DFT results

* α-cristobalite SiO2(101) surface with 4.9 single silanols/nm², etch step (*O)SiF(CH3)2 + HF(g) + NH3(g) → *OH + NH3(g) + SiF2(CH3)2(g) (HF breaking the last Si-O back bond, with NH3 as the proton's relay), 1.63 nm² supercell: HSE06-D3(BJ)//r²SCAN+rVV10 (remark: r2SCAN+rVV10 missed its lab check on barriers; a barrierless path may exist; a higher saddle may lie on the way) transition-state energy relative to the separated reactants -0.71 eV, reverse activation barrier with respect to the adsorbed final state 0.40 eV
* In-Ga-Zn oxide (amorphous, 3:1:1 metal atomic ratio), O atom (bonded to 4 In; 3.64 Å from the defect) at interstitial H (charge +1; as a hydroxyl; nearest metals In at 2.6 Å, Ga at 2.7 Å, In at 2.7 Å, In at 2.9 Å and In at 3.0 Å): HSE06 on r²SCAN geometries (remark: such values missed their lab check; a learned potential made the glass) nuclear quadrupole coupling constant C_Q of ¹⁷O -3.50 MHz
* In-Ga-O in the amorphous phase (In:Ga at. ratio 2:1), In atom (bonded to 5 O; 2.89 Å from the defect) at interstitial H (charge -1; as a hydroxyl; nearest metals In at 2.8 Å, In at 2.9 Å, Ga at 2.9 Å, In at 3.0 Å and In at 3.1 Å): LAK on r²SCAN geometries (remark: such values missed their lab check, which had only other elements; a learned potential made the glass; metals trap two of the electrons, and in HSE06 such forms are almost never as stable as charge +1; includes a lasting rearrangement of the glass) ¹¹⁵In NMR quadrupolar coupling parameter C_Q -205 MHz
* uncovered GaAs (110) crystal face, etch step CH2F2(g) → CH2F (on 1 As) + F (on 1 Ga) (CH2F2 breaking its C-F bond), 1.35 nm² supercell: r²SCAN+rVV10 (remark: not checked against measurements) activation barrier relative to the adsorbed reactants 0.84 eV, transition-state energy relative to the separated reactants 0.46 eV, back-reaction barrier 1.43 eV, effective barrier (largest energy rise from an earlier to a later state along the pathway) 0.84 eV
* MFM capacitor at V = 0 (film: Pca21 HfO2 (111), both electrodes: Ru (0001)), 6 cation planes thick, hcp Ru strained to fit the film, abrupt single-domain model, polarization counted from cubic fluorite, with 1/2 O removed and 1/2 N added for each outermost cation at its top interface, polarized away from the top interface: LDA on r²SCAN+rVV10 geometries (remark: the same calculation in HSE06 missed its lab check) electron Schottky barrier height with polarization pointing away from the interface 1.69 eV, electron Schottky barrier height with polarization pointing toward the interface 1.95 eV, E_F − E_V at the interface that the polarisation points away from 2.60 eV, φ_Bp at the interface where P points from the film into the electrode 2.34 eV
* gas-phase reaction Y(OMe)3 → Y(OMe)2 + OMe: PBE0-D3(BJ) (remark: not checked against measurements) ΔS_rxn at 298 K and 1 bar 154 J/(mol K)
* Si(100)-(2×1) surface made up of H–Si–Si–OH dimers with all OH groups on one side of the row, band of the Si-O stretch of OH bonded to Si (mixed with the bend of OH bonded to Si; one mode per cell) at the reacting site after the step O-H* + HfCl4 → O-HfCl3* + HCl, 1.2 nm² supercell: rev-vdW-DF2 (remark: not checked against measurements; the product may have lower forms) IR intensity per cell with the field normal to the surface 30 km/mol
* CTa2 (P-3m1), Fe interstitial (Fe_i): optB86b-vdW on r²SCAN geometries local magnetic moment on Fe 0.93 μB
* outward diffusion of F at the Pd(111) surface, the most weakly bound atom of an adsorbed layer of 10.1 F atoms/nm² (6 per cell), with the others left on the surface, from its most stable site up to 2.15 Å deep to that on the surface: r²SCAN+rVV10 on rescaled rev-vdW-DF2 geometries (remark: not checked against measurements; a host atom moved far off its site; metastable, as a structure with a displaced host atom lies lower; the saddle leads to a state with a displaced host atom; not the effective barrier, as the route passes a lower minimum that would trap the atom) transition-state energy relative to the initial state, excluding zero-point energy 0.09 eV
* InAlP2 (P-4m2) with Te on 1.56% of the P sites (3.4×10²⁰ cm⁻³), ordered alloy, periodic array of neutral dopants, at the undoped r2SCAN lattice, no spin-orbit coupling: r²SCAN (remark: not checked against measurements) calculated bandgap of the undoped material 1.919 eV
* Ga-Zn-O in the amorphous phase (Ga:Zn at. ratio 1:1), O atom (bonded to 2 Ga and 1 Zn; 2.86 Å from the defect) at an O vacancy holding two H (charge +2; as one H on metal and a hydroxyl; the missing O was bonded to 2 Ga and 1 Zn; nearest metals Ga at 1.9 Å, Ga at 1.9 Å, Ga at 3.5 Å, Zn at 3.8 Å and Ga at 3.8 Å): r²SCAN (remark: such values missed their lab check; a learned potential made the glass; includes a lasting rearrangement of the glass) nuclear quadrupole coupling constant C_Q of ¹⁷O 5.76 MHz, asymmetry parameter η of the electric field gradient tensor 0.10
* HCOOH* → COOH* + H* on acac-precovered Mo(110) (2.3 acac/nm²), 1.75 nm² cell, acac: acetylacetonate: RPBE//rev-vdW-DF2 (remark: the layer has a lower arrangement that the search missed; any barrier to entering the layer is left out; the saddle is mainly another motion than the bond's breaking) transition-state energy referenced to the vapour-phase reactant 0.15 eV
* bare Ge(100), with buckled dimers (p(2×2)), Cl atom (bonded to Ti, and to Ge of the surface) of intact adsorbed TiCl4, coverage 0.78 per nm²: r²SCAN ΔSCF on r²SCAN+rVV10 geometries (remark: not checked against measurements) ΔBE(Cl 2p3/2) vs. Cl bonded to Ti in TiCl4(g) -2.22 eV, Cl 2p3/2 binding-energy shift excluding final-state relaxation, relative to Cl bound to Ti in gaseous TiCl4 -0.16 eV, electronic relaxation part of the chlorine 2p3/2 XPS shift, referenced to Cl attached to Ti in TiCl4 vapour -2.06 eV
* 4H-CSi (P6_3mc), substitutional As impurity at the Si site next to a substitutional Cl impurity at the C site (As_Si–Cl_C), 4H polytype, charge +1, spin 1/2, on the hexagonal site of C and the hexagonal site of Si, about Cs symmetry, nucleus: Si with 3 C at 1.83 Å and 1 Cl at 2.45 Å, with the most spin: PBEsol on HSE06 geometries (remark: the isotropic part lacks core polarization) isotropic HFCC of ²⁹Si -72.9 MHz, A_dip(²⁹Si) (A∥ = A_iso + 2A_dip) -34.7 MHz
* zinc-blende SZn, substitutional Cu impurity at the Zn site (Cu_Zn), μ_tot(q = 0) = 1 μB, μ_tot(q = -1) = 0 μB: HISS (remark: such values missed their lab check) Franck–Condon energy E_FC in final charge state 0, from the ground-state geometry of initial charge state -1 0.28 eV, HR factor, q = 0, starting at the q = -1 geometry 10, energy of the effective phonon mode at charge 0, 1D configuration coordinate for the 0/-1 transition 24 meV, Franck–Condon energy E_FC in final charge state -1, from the ground-state geometry of initial charge state 0 0.29 eV, HR factor, q = -1, starting at the q = 0 geometry 10, energy of the effective phonon mode at charge -1, 1D configuration coordinate for the 0/-1 transition 25 meV
* SiH2Br2(ads) → SiHBr2(ads) + H(ads) on Si-terminated Mo5Si3(110): r²SCAN+rVV10//rev-vdW-DF2 (remark: not checked against measurements) Δ_rE for separately adsorbed species -0.80 eV